Computed values

AuInCr4S8 in F-43m (spins alternating (001) planes) was studied in PBEsol, where its largest local spin magnetic moment μ_spin equals 2.461 μB and its energy relative to the FM-initialized state equals 29.10 meV per Cr atom.
Within PBE+U, K6MnO4 in P63mc, no. 186 (FM spin arrangement) is found to have a largest local spin magnetic moment μ_spin of 4.412 μB.